Ga3AlP2As2 in #156, +2.4% uniaxial strain along [1-100], other dimensions held by GGA-PBEsol => lowest Γ-point phonon frequency excluding acoustic modes (imaginary reported as negative) 49.47 cm⁻¹
Ba3NiO4 in #167, -2.4% uniaxial strain along [11-20] by rigid-ion Morse (force field) => lowest Γ-point phonon frequency excluding acoustic modes (imaginary reported as negative) 34.53 cm⁻¹
SrHN in Cmcm by GGA-PBEsol => lowest Γ-point phonon frequency excluding acoustic modes (imaginary reported as negative) 109.0 cm⁻¹
MgRhCuIn in #47 by MACE-MPA-0 (machine-learned potential) => lowest Γ-point phonon frequency excluding acoustic modes (imaginary reported as negative) 60.25 cm⁻¹
Hf2SnS3Se3 in #146 by rVV10 => lowest Γ-point phonon frequency excluding acoustic modes (imaginary reported as negative) 47.47 cm⁻¹
Ge5SSeTe3 in #8 by r²SCAN => lowest Γ-point phonon frequency excluding acoustic modes (imaginary reported as negative) 38.92 cm⁻¹
In3Ga5Se5S3 in P3m1 by rVV10 => lowest Γ-point phonon frequency excluding acoustic modes (imaginary reported as negative) 13.17 cm⁻¹
Rh6Al2B in Fm-3m by GGA-PBEsol => lowest Γ-point phonon frequency excluding acoustic modes (imaginary reported as negative) 28.57 cm⁻¹, electron-phonon coupling strength λ 0.377, electronic mean free path at T = 300 K 5.188 nm
Ca2CdZnO4 in #121 by PET-OMat-S (machine-learned potential) (remark: doubtful: it relaxed to a cell whose proportions differ from the given one's by over 8%) => lowest Γ-point phonon frequency excluding acoustic modes (imaginary reported as negative) 107.7 cm⁻¹
In3GaSbAs3 in Amm2, +2.4% biaxial strain in the (100) plane by SevenNet-0 (machine-learned potential) => lowest Γ-point phonon frequency excluding acoustic modes (imaginary reported as negative) 45.58 cm⁻¹
BeLiAgGeS4 in #82 by GGA-PBEsol => lowest Γ-point phonon frequency excluding acoustic modes (imaginary reported as negative) 70.34 cm⁻¹
Au2HgSiS2Se2 in #5 by GGA-PBEsol => lowest Γ-point phonon frequency excluding acoustic modes (imaginary reported as negative) 34.35 cm⁻¹, mean high-frequency relative permittivity 9.975, direction-averaged n(0) 3.158
FrCs3Br4 in #65, -2.25% biaxial strain in the (010) plane by r²SCAN+D3(BJ)-ATM => lowest Γ-point phonon frequency excluding acoustic modes (imaginary reported as negative) 19.65 cm⁻¹, mean high-frequency relative permittivity 2.554, direction-averaged n(0) 1.598
ZrCl3Br in #31 by HSE06+D3(BJ) => lowest Γ-point phonon frequency excluding acoustic modes (imaginary reported as negative) 35.20 cm⁻¹
MgYCu2 in #225 by HISS => lowest Γ-point phonon frequency excluding acoustic modes (imaginary reported as negative) 73.80 cm⁻¹
Mg4Sb2O in #139 by LDA => lowest Γ-point phonon frequency excluding acoustic modes (imaginary reported as negative) 86.68 cm⁻¹